a 6-atom Ta cluster on bare monoclinic HfO2(-111), lowest form found, unreacted with the surface / rev-vdW-DF2 (remark: the same calculation in r2SCAN+rVV10 missed its lab check) / E_form per atom (vs. bulk metal) 2.16 eV / Eb = (E_slab + n E_atom − E_cluster/slab)/n 6.10 eV / binding energy relative to separate adsorbed clusters of 3 and 3 atoms (positive if bound) 2.82 eV